First-principles data

We ran r2SCAN+rVV10//rev-vdW-DF2 on the surface dissociation step CH$_3$N(CH$_3$)CH$_2$C* + * → CH$_3$N(CH$_3$)CHC* + H* on Al/Ni-terminated NiAl(110) (remark: the same calculation in rev-vdW-DF2 missed its lab check) and found that its E$_{TS}$ − E$_{IS}$, with the adsorbed reactant as initial state is 0.67 eV.